At the a collision-limit estimate on ωB97M(2)//PBE0-D3(BJ) level, the gas-phase reaction HfCp(NEt2)3 → HfCp(NEt2)2 + NEt2 (remark: not checked against measurements) shows a log10 k$_∞$ (s⁻¹), upper bound, 200 °C of -20.5, a log10 k$_∞$ (s⁻¹), upper bound, 300 °C of -13.2 and a log10 k$_∞$ (s⁻¹), upper bound, 400 °C of -8.2.

According to a collision-limit estimate on ωB97M-V//PBE0-D3(BJ), the gas-phase reaction Be(OH)2 → Be(OH) + OH (remark: not checked against measurements) has a log10 k$_∞$ (s⁻¹), upper bound, 200 °C of -46.8, a log10 k$_∞$ (s⁻¹), upper bound, 300 °C of -35.6 and a log10 k$_∞$ (s⁻¹), upper bound, 400 °C of -27.8.

At the a collision-limit estimate on r2SCAN-D4//PBE0-D3(BJ) level, the gas-phase reaction SnH2Et2 → SnH2Et + Et (remark: not checked against measurements) shows a log10 k$_∞$ (s⁻¹), upper bound, 200 °C of -6.4, a log10 k$_∞$ (s⁻¹), upper bound, 300 °C of -1.8 and a log10 k$_∞$ (s⁻¹), upper bound, 400 °C of 1.4.

According to a collision-limit estimate on r2SCAN-D4//PBE0-D3(BJ), the gas-phase reaction GeMe3(Me-amd) → GeMe2(Me-amd) + Me (Me-amd: N,N'-dimethylacetamidinato) (remark: not checked against measurements) has a log10 k$_∞$ (s⁻¹), upper bound, 200 °C of -14.6, a log10 k$_∞$ (s⁻¹), upper bound, 300 °C of -8.7 and a log10 k$_∞$ (s⁻¹), upper bound, 400 °C of -4.6.

According to a collision-limit estimate on ωB97M-V//PBE0-D3(BJ), the gas-phase reaction RhBr → Rh + Br (remark: not checked against measurements; unsure, as CCSD(T) disagrees; spin-orbit coupling is treated only roughly; spin-contaminated; a ground state's spin is unsure) has a log10 k$_∞$ (s⁻¹), upper bound, 200 °C of -19.5, a log10 k$_∞$ (s⁻¹), upper bound, 300 °C of -13.6 and a log10 k$_∞$ (s⁻¹), upper bound, 400 °C of -9.4.

At the a collision-limit estimate on CCSD(T)//PBE0-D3(BJ) level, the gas-phase reaction AsH2(OEt) → AsH2 + OEt (remark: not checked against measurements) shows a log10 k$_∞$ (s⁻¹), upper bound, 200 °C of -11.8, a log10 k$_∞$ (s⁻¹), upper bound, 300 °C of -6.4 and a log10 k$_∞$ (s⁻¹), upper bound, 400 °C of -2.6.

According to a collision-limit estimate on ωB97M-V//PBE0-D3(BJ), the gas-phase reaction S(NMe2)2 → S(NMe2) + NMe2 (remark: not checked against measurements) has a log10 k$_∞$ (s⁻¹), upper bound, 200 °C of -2.2, a log10 k$_∞$ (s⁻¹), upper bound, 300 °C of 1.7 and a log10 k$_∞$ (s⁻¹), upper bound, 400 °C of 4.4.

According to a collision-limit estimate on ωB97M(2)//PBE0-D3(BJ), the gas-phase reaction Ti(OMe)3(OEt) → Ti(OMe)2(OEt) + OMe (remark: not checked against measurements) has a log10 k$_∞$ (s⁻¹), upper bound, 200 °C of -23.3, a log10 k$_∞$ (s⁻¹), upper bound, 300 °C of -15.7 and a log10 k$_∞$ (s⁻¹), upper bound, 400 °C of -10.4.

At the a collision-limit estimate on CCSD(T)//PBE0-D3(BJ) level, the gas-phase reaction HfMeCl3 → HfCl3 + Me (remark: not checked against measurements) shows a log10 k$_∞$ (s⁻¹), upper bound, 200 °C of -17.6, a log10 k$_∞$ (s⁻¹), upper bound, 300 °C of -11.5 and a log10 k$_∞$ (s⁻¹), upper bound, 400 °C of -7.2.

At the a collision-limit estimate on ωB97M-V//PBE0-D3(BJ) level, the gas-phase reaction AlH2(SiH3) → AlH2 + SiH3 (remark: not checked against measurements) shows a log10 k$_∞$ (s⁻¹), upper bound, 200 °C of -16.0, a log10 k$_∞$ (s⁻¹), upper bound, 300 °C of -10.3 and a log10 k$_∞$ (s⁻¹), upper bound, 400 °C of -6.3.

According to a collision-limit estimate on ωB97M-V//PBE0-D3(BJ), the gas-phase reaction PMe2(iBu) → PMe2 + iBu (remark: not checked against measurements) has a log10 k$_∞$ (s⁻¹), upper bound, 200 °C of -13.5, a log10 k$_∞$ (s⁻¹), upper bound, 300 °C of -7.6 and a log10 k$_∞$ (s⁻¹), upper bound, 400 °C of -3.5.

According to a collision-limit estimate on ωB97M(2)//PBE0-D3(BJ), the gas-phase reaction Zr(NMe2)(OH)3 → Zr(OH)3 + NMe2 (remark: not checked against measurements) has a log10 k$_∞$ (s⁻¹), upper bound, 200 °C of -20.5, a log10 k$_∞$ (s⁻¹), upper bound, 300 °C of -13.7 and a log10 k$_∞$ (s⁻¹), upper bound, 400 °C of -8.9.

According to a collision-limit estimate on ωB97M-V//PBE0-D3(BJ), the gas-phase reaction ZnCl2 → ZnCl + Cl (remark: not checked against measurements) has a log10 k$_∞$ (s⁻¹), upper bound, 200 °C of -30.5, a log10 k$_∞$ (s⁻¹), upper bound, 300 °C of -22.2 and a log10 k$_∞$ (s⁻¹), upper bound, 400 °C of -16.4.

At the a collision-limit estimate on CCSD(T)//PBE0-D3(BJ) level, the gas-phase reaction Si(allyl)Cl3 → SiCl3 + allyl (remark: not checked against measurements; the program warned about an electronic state) shows a log10 k$_∞$ (s⁻¹), upper bound, 200 °C of -17.2, a log10 k$_∞$ (s⁻¹), upper bound, 300 °C of -10.9 and a log10 k$_∞$ (s⁻¹), upper bound, 400 °C of -6.5.

At the a collision-limit estimate on r2SCAN-D4//PBE0-D3(BJ) level, the gas-phase reaction Y(allyl)3 → Y(allyl)2 + allyl (remark: not checked against measurements) shows a log10 k$_∞$ (s⁻¹), upper bound, 200 °C of -12.2, a log10 k$_∞$ (s⁻¹), upper bound, 300 °C of -6.6 and a log10 k$_∞$ (s⁻¹), upper bound, 400 °C of -2.6.

According to a collision-limit estimate on ωB97M-V//PBE0-D3(BJ), the gas-phase reaction ZrCp(NEtMe)3 → ZrCp(NEtMe)2 + NEtMe (remark: not checked against measurements) has a log10 k$_∞$ (s⁻¹), upper bound, 200 °C of -17.1, a log10 k$_∞$ (s⁻¹), upper bound, 300 °C of -10.6 and a log10 k$_∞$ (s⁻¹), upper bound, 400 °C of -6.0.

According to a collision-limit estimate on PBE0-D3(BJ), the gas-phase reaction RhCp(C4H6) → Rh(C4H6) + Cp (C4H6: butadiene) (remark: not checked against measurements) has a log10 k$_∞$ (s⁻¹), upper bound, 200 °C of -25.8, a log10 k$_∞$ (s⁻¹), upper bound, 300 °C of -17.6 and a log10 k$_∞$ (s⁻¹), upper bound, 400 °C of -11.9.

According to a collision-limit estimate on PBE0-D3(BJ), the gas-phase reaction CoCp(CO)(NCMe) → CoCp(NCMe) + CO (NCMe: acetonitrile) (remark: not checked against measurements; a ground state's spin is unsure) has a log10 k$_∞$ (s⁻¹), upper bound, 200 °C of 6.3, a log10 k$_∞$ (s⁻¹), upper bound, 300 °C of 8.5 and a log10 k$_∞$ (s⁻¹), upper bound, 400 °C of 9.9.

According to a collision-limit estimate on CCSD(T)//PBE0-D3(BJ), the gas-phase reaction Ca(dmap)2 → Ca(dmap) + dmap (dmap: 1-dimethylamino-2-propoxo) (remark: not checked against measurements) has a log10 k$_∞$ (s⁻¹), upper bound, 200 °C of -32.5, a log10 k$_∞$ (s⁻¹), upper bound, 300 °C of -23.2 and a log10 k$_∞$ (s⁻¹), upper bound, 400 °C of -16.7.

At the a collision-limit estimate on ωB97M(2)//PBE0-D3(BJ) level, the gas-phase reaction [MgH2]2 → 2 MgH2 (remark: not checked against measurements) shows a log10 k$_∞$ (s⁻¹), upper bound, 200 °C of 1.8, a log10 k$_∞$ (s⁻¹), upper bound, 300 °C of 4.3 and a log10 k$_∞$ (s⁻¹), upper bound, 400 °C of 5.9.

At the a collision-limit estimate on r2SCAN-D4//PBE0-D3(BJ) level, the gas-phase reaction SnMe3(CH2tBu) → SnMe3 + CH2tBu (remark: not checked against measurements) shows a log10 k$_∞$ (s⁻¹), upper bound, 200 °C of -7.8, a log10 k$_∞$ (s⁻¹), upper bound, 300 °C of -2.9 and a log10 k$_∞$ (s⁻¹), upper bound, 400 °C of 0.5.

According to a collision-limit estimate on ωB97M-V//PBE0-D3(BJ), the gas-phase reaction ReO3Me → ReO2Me + O (remark: not checked against measurements; a ground state's spin is unsure) has a log10 k$_∞$ (s⁻¹), upper bound, 200 °C of -49.8, a log10 k$_∞$ (s⁻¹), upper bound, 300 °C of -38.0 and a log10 k$_∞$ (s⁻¹), upper bound, 400 °C of -29.7.

At the a collision-limit estimate on ωB97M(2)//PBE0-D3(BJ) level, the gas-phase reaction [Ba(NEtMe)2]2 → 2 Ba(NEtMe)2 (remark: not checked against measurements) shows a log10 k$_∞$ (s⁻¹), upper bound, 200 °C of -3.5, a log10 k$_∞$ (s⁻¹), upper bound, 300 °C of 0.6 and a log10 k$_∞$ (s⁻¹), upper bound, 400 °C of 3.6.

At the a collision-limit estimate on r2SCAN-D4//PBE0-D3(BJ) level, the gas-phase reaction Ga(CF3)Cl2 → Ga(CF3)Cl + Cl (remark: not checked against measurements) shows a log10 k$_∞$ (s⁻¹), upper bound, 200 °C of -27.9, a log10 k$_∞$ (s⁻¹), upper bound, 300 °C of -20.1 and a log10 k$_∞$ (s⁻¹), upper bound, 400 °C of -14.7.